Calculated properties

(2×1) Si0.5Ge0.5(100) with one hydrogen atom chemisorbed on each atom of the surface dimers, etch step (*Si)2(*SiH)GeH → the surface without it + GeH2(g) (GeH2 leaving, with its neighbour's H), at the Ge that starts bonded to H at 1.54, Si at 2.40, Si at 2.41 and Si at 2.44 Å, whose 2.41 Å bond breaks, whose 2.40 Å bond breaks, whose 2.44 Å bond breaks, 1.22 nm² cell
functional: HSE06-D3(BJ)//r2SCAN+rVV10
remark: r2SCAN+rVV10 missed its lab check on barriers; for the first to leave a perfect terrace; one random arrangement of the alloy; the products lie above the transition state; the saddle covers only part of the step
ΔE‡: 1.59 eV

(111) surface of nickel carrying 1.2 Br per nm² on the terrace, etch step *Ni + *Br → NiBr(g) (the Ni is an adatom, and takes Br from the terrace), surface area of 0.83 nm² per cell
functional: rev-vdW-DF2//r2SCAN+rVV10
remark: not checked against measurements
activation energy barrier: 0.17 eV
E_TS − E_products(ads): 0.24 eV

(101)-oriented alpha-cristobalite SiO2 with a silanol number of 4.9 OH/nm2 (all single silanols), reaction O-Zr(NEtMe)2(OH)* + H2O → O-Zr(NEtMe)(OH)2* + HNEtMe (co-reactant's ligand exchange; following O-H* + Zr(NEtMe)4 → O-Zr(NEtMe)3* + HNEtMe and then O-Zr(NEtMe)3* + H2O → O-Zr(NEtMe)2(OH)* + HNEtMe; the grafted Zr is bonded to one O and one OH of the surface), in-plane supercell area of 1.63 nm²
functional: HSE06-D3(BJ)//r2SCAN+rVV10 with a ωB97M-V cluster correction
remark: r2SCAN+rVV10 missed its lab check on barriers
activation energy from the adsorbed state: 0.39 eV
transition-state energy relative to the separated reactants: -0.42 eV
transition-state energy relative to the adsorbed products: 1.21 eV
overall ΔE‡ including the desorption step (greatest rise from any state to any that follows it): 0.87 eV

Ge(111):H (1 H per top Ge), etch step (*Ge)3Ge(OH) + H2O(g) + NH3(g) → (*Ge)2Ge(OH)2 + *GeH + NH3(g) (H2O breaking the Ge-Ge back bond, with NH3 as the proton's relay), simulation cell of 1.25 nm²
functional: HSE06-D3(BJ)//r2SCAN+rVV10
remark: r2SCAN+rVV10 missed its lab check on barriers
activation energy from the adsorbed state: 2.68 eV
transition-state energy relative to the separated reactants: 1.79 eV
transition-state energy relative to the adsorbed products: 1.17 eV

β-Si3N4(0001) with 6.0 Si-H and 6.0 NH per nm², etch step (*N)2(*NH)SiH + HCl(g) → (*N)2(*NH)SiCl + H2(g) (HCl replacing H), 1.50 nm² cell
functional: rev-vdW-DF2//r2SCAN+rVV10
remark: r2SCAN+rVV10 missed its lab check on barriers
activation energy from the adsorbed state: 1.44 eV
transition-state energy relative to the separated reactants: 1.10 eV
transition-state energy relative to the adsorbed products: 2.11 eV

amorphous Ta2O5 with 4.7 OH per nm², etch step HF(g) → F (on 1 Ta) + H (on 1 OH) (HF splitting its H-F bond, starting over Ta and O), 1.27 nm² cell
functional: rev-vdW-DF2//r2SCAN+rVV10
remark: not checked against measurements; one patch of a glass that a learned potential made; the surface is metastable, as it has a lower form
activation energy from the adsorbed state: 0.57 eV
transition-state energy relative to the separated reactants: -0.44 eV
energy barrier for the reverse reaction: 0.17 eV

Pt (111) surface, no adsorbates, etch step XeF2(g) → F (on 1 Pt) + XeF (on 1 Pt) (XeF2 breaking its Xe-F bond), surface area of 1.07 nm² per cell
functional: rev-vdW-DF2//r2SCAN+rVV10
remark: not checked against measurements; a structure isn't fully relaxed; its electronic state is in doubt
activation energy from the adsorbed state: 0.03 eV
transition-state energy relative to the separated reactants: -0.30 eV
energy barrier for the back reaction: 0.81 eV
overall activation barrier (maximum energy increase from any state to a subsequent one): 0.03 eV

bare bixbyite In2O3(111), ligand transfer O* + MoF6 → O-MoF5* + F*, which hands F to a top In atom (originally bonded to 5 O), 1.78 nm² cell
functional: RPBE//r2SCAN+rVV10
remark: not checked against measurements; a higher saddle may lie on the way; the ligand ends on another atom
activation energy from the adsorbed state: -0.06 eV
transition-state energy relative to the separated reactants: -0.18 eV
energy barrier for the back reaction: 0.51 eV
overall activation barrier (maximum energy increase from any state to a subsequent one): 0.00 eV

clean MgO(100) surface, ligand transfer O* + CH3COCl → O-CO(CH3)* + Cl*, which hands Cl to a top Mg atom (originally bonded to 5 O), surface area of 1.41 nm² per cell
functional: ωB97M-V//r2SCAN+rVV10
remark: not checked against measurements
activation energy from the adsorbed state: 0.26 eV
transition-state energy relative to the separated reactants: -0.29 eV
energy barrier for the back reaction: 1.26 eV
overall activation barrier (maximum energy increase from any state to a subsequent one): 0.26 eV

amorphous TiSi2O6, reaction Ti-O + NH3 → Ti-NH2 + H-O of one molecule with one Ti-O bond, at one 1.82 Å bond picked for a low transition state, with the attacked Ti bonded to 6 O, and the leaving O to 1 Si and 1 Ti at an angle of 140° to the bond
functional: PBE0-D3(BJ) on r2SCAN+rVV10 geometries
remark: barely checked against measurements; a learned potential made the glass; other bonds change too; probably about 0.2 eV too low, to judge by coupled cluster on molecules; the search is unsure in glasses with a metal; includes the molecule's move from another atom, where it may react more easily; the attacked bond doesn't fully break
ΔE‡ relative to the molecule's lowest minimum beside the bond: 1.16 eV

bare (-111) surface of monoclinic HfO2, reaction SiH3(NSi2H6) → SiH3* + NSi2H6* (dissociative adsorption), in-plane supercell area of 1.31 nm²
functional: rev-vdW-DF2//r2SCAN+rVV10
remark: r2SCAN+rVV10 missed its lab check on barriers; a higher saddle may lie on the way
activation energy from the adsorbed state: 0.22 eV
transition-state energy relative to the separated reactants: -1.23 eV
backward energy barrier: 0.69 eV
overall E_a (max. rise from any state to a later state): 0.22 eV

Si(100)-(2×1), with one H on each dimer atom, reaction Si-H* + SbCl3 → Si-SbCl2* + HCl (ligand exchange on a hydrogen-ended surface), 1.18 nm² cell
functional: r2SCAN+rVV10
remark: not checked against measurements; a lower path may exist
activation energy from the adsorbed state: 1.86 eV
transition-state energy relative to the separated reactants: 1.44 eV
barrier for the back reaction of the adsorbed products: 1.45 eV
E_a,overall incl. desorption (largest energy increase from any state to a later one): 1.86 eV

pristine bixbyite Y2O3(111) surface, ligand transfer O* + SiF4 → O-SiF3* + F*, which hands F to a top Y atom (originally bonded to 5 O), surface area of 1.94 nm² per cell
functional: RPBE//r2SCAN+rVV10
remark: not checked against measurements; the barrier may be largely the molecule's release from another site; the ligand ends on another atom
activation energy from the adsorbed state: 0.22 eV
transition-state energy relative to the separated reactants: -1.13 eV
energy barrier for the back reaction: 0.88 eV

α-AlF3(11-20) slab, ligand transfer F* + BCl3 → Cl* + BFCl2, which hands Cl to a top Al atom (originally bonded to 5 F), surface area of 1.39 nm² per cell
functional: HSE06-D3(BJ)//r2SCAN+rVV10
remark: r2SCAN+rVV10 missed its lab check on barriers; a lower path may exist
activation energy from the adsorbed state: 0.34 eV
transition-state energy relative to the separated reactants: -0.86 eV
E_TS − E_products(ads): 0.07 eV
E_a,overall (largest rise from any state to a later one, incl. desorption): 0.85 eV

monoclinic ZrO2(-111) with a hydroxylated surface: terminal OH 2.3 nm⁻², bridging OH 2.3 nm⁻², H2O 2.3 nm⁻², reaction O-H* + AlMe2(OiPr) → O-AlMe(OiPr)* + CH4 (first ligand exchange), A = 1.33 nm² per surface cell
functional: r2SCAN+rVV10
remark: this method missed its lab check on barriers; other bonds change too
activation energy from the adsorbed state: 0.60 eV

wurtzite-phase ZnO(10-10) carrying 3.0 terminal OH/nm², 3.0 bridging OH/nm² and 3.0 H2O/nm², reaction O-H* + AlCl3 → O-AlCl2* + HCl (first ligand exchange), A = 1.34 nm² per surface cell
functional: ωB97M-V//r2SCAN+rVV10
remark: r2SCAN+rVV10 missed its lab check on barriers; other bonds change too
transition-state energy relative to an intermediate: 0.90 eV
transition-state energy relative to the separated reactants: -2.01 eV
activation energy of the reverse reaction starting from an intermediate: 0.82 eV
E_a,overall incl. desorption (largest energy increase from any state to a later one): 1.07 eV

unpassivated W(110) surface, reaction F* + SiF3* → SiF4 (ligand's removal by a reducing agent's fragment; following SiF4 → SiF3* + F*; the grafted Si is bonded to three W of the surface), A = 1.13 nm² per surface cell
functional: rev-vdW-DF2//r2SCAN+rVV10
remark: not checked against measurements; the saddle covers only part of the step
barrier height: 0.63 eV
activation energy of the reverse reaction starting from an intermediate: 0.51 eV

diamond(100)(2×1) with each dimer atom capped by one F, etch step H(g) → H (on its neighbour C), with the surface's C-C parted (the first reaction of H• near the C-C back bond of (*C)2(*CF)CF), surface area of 1.01 nm² per cell
functional: r2SCAN+rVV10
remark: this method missed its lab check on barriers; a higher saddle may lie on the way; another bond may react more easily; semilocal DFT tends to lower or remove radicals' barriers
activation energy from the adsorbed state: 1.43 eV
transition-state energy relative to the separated reactants: 1.39 eV
energy barrier for the back reaction: 0.94 eV

hydroxylated (0001) surface of hexagonal La2O3 with 10.0 OH groups per nm², reaction O-H* + O-Ta(NMe2)4* → (O)2Ta(NMe2)3* + HNMe2 (later ligand exchange; following O-H* + Ta(NMe2)5 → O-Ta(NMe2)4* + HNMe2; the grafted Ta is bonded to one O of the surface), A = 1.20 nm² per surface cell
functional: RPBE//r2SCAN+rVV10
remark: r2SCAN+rVV10 missed its lab check on barriers
barrier height: 0.54 eV
E_rev‡, largest minimum-to-saddle rise: 0.41 eV

bare TiN(111), ending in Ti, etch step CHF3(g) → CHF2 (on 3 Ti) + F (on 3 Ti) (CHF3 breaking its C-F bond), 0.93 nm² cell
functional: rev-vdW-DF2//r2SCAN+rVV10
remark: not checked against measurements; its electronic state is in doubt; r2SCAN+rVV10's magnetism here may be an artefact
activation energy from the adsorbed state: 0.37 eV
transition-state energy relative to the separated reactants: 0.21 eV
energy barrier for the back reaction: 3.75 eV
overall activation barrier (maximum energy increase from any state to a subsequent one): 0.37 eV

clean AlN(10-10) surface, reaction B(C2H5)3(g) → B(C2H5)2* + C2H5* (dissociative adsorption; B(C2H5)2 goes to the N atom and C2H5 to the Al atom) at two bonded surface atoms (bare Al and bare N), in-plane supercell area of 1.23 nm²
functional: r2SCAN+rVV10
remark: this method missed its lab check on barriers
activation energy from the adsorbed state: 0.00 eV
transition-state energy relative to the separated reactants: -2.09 eV
backward energy barrier: 0.38 eV

CaMgSi2O6 (amorphous), reaction Si-O + HF → Si-F + H-O of one molecule with one Si-O bond, single site picked for low TS energy, d(Si–O) = 1.6 Å, attacked Si coordination 4 O, leaving O coordination 1 Si + 2 Ca, angles to the bond at that O = 94°, 134°
functional: PBE0-D3(BJ) on r2SCAN+rVV10 geometries
remark: barely checked against measurements; a learned potential made the glass; other bonds change too; probably about 0.2 eV too low, to judge by coupled cluster on molecules; the search is unsure in glasses with a metal; includes the molecule's move from another atom, where it may react more easily; the attacked bond doesn't fully break
ΔE‡ relative to the molecule's lowest minimum beside the bond: 0.62 eV

LaF3 surface with (0001) orientation, ligand transfer F* + Ga(CH3)3 → CH3* + GaF(CH3)2, which hands CH3 to a top La atom (originally bonded to 9 F), surface area of 1.33 nm² per cell
functional: r2SCAN+rVV10
remark: this method missed its lab check on barriers; a higher saddle may lie on the way; a lower path may exist
activation energy from the adsorbed state: 1.74 eV
transition-state energy relative to the separated reactants: 0.66 eV
E_TS − E_products(ads): 0.11 eV

otherwise clean GaSb(110), reaction AsH2C(CH3)3(g) + CH3* → AsHC(CH3)3* + CH4(g) (exchange with a surface group; the molecule's H atom bonds to the surface group's C atom, and the rest of the molecule stays on the surface) at a surface Ga atom, a neighbouring Sb bears H, 1.58 nm² cell
functional: RPBE//r2SCAN+rVV10
remark: not checked against measurements
activation energy from the adsorbed state: 1.30 eV
transition-state energy relative to the separated reactants: 1.24 eV
barrier for the back reaction of the adsorbed products: 1.60 eV